Compound	Space group	Case	Theory	Calculated Kane energy EP of the lowest direct interband transition [eV]
Mn2CrO4	C2/c	-	r2SCAN	0.05
chalcopyrite AgAlTe2	-	-	r2SCAN+rVV10	3.54
CdGa9Sb9Se	R3m	-	r2SCAN	1.84
Hf2ZrN4	Cmcm	-	r2SCAN	0.01
Na2HgGeTe4	I-42m	-	r2SCAN	0.44
Ag2CuAsS4	I-4	-	r2SCAN	2.45
TiSnO4	Cmmm	-	r2SCAN	0.00
Sr2Ti3O8	C2/m	gap: HSE06, wavelength: 589, thickness: 500	r2SCAN	0.00
Ga2SiTe	I-42d	-	r2SCAN+rVV10	0.00
CuIn3Sb2Te2	P-4m2	-	r2SCAN	8.76
Bi2W3O12	P21/c	gap: HSE06, wavelength: 589, thickness: 500	r2SCAN	0.39
Ag2InGaS4	I-4	gap: HSE06, wavelength: 248, thickness: 500	r2SCAN	1.87
alpha-BaZn2As2	Pnma	-	r2SCAN+rVV10	0.00
Cu2BeSiTe4	I-42m	-	r2SCAN	1.39
orthorhombic Bi4Ti3O12	Aea2	-	r2SCAN	0.00
Al2SiTe	I-42d	-	r2SCAN+rVV10	0.00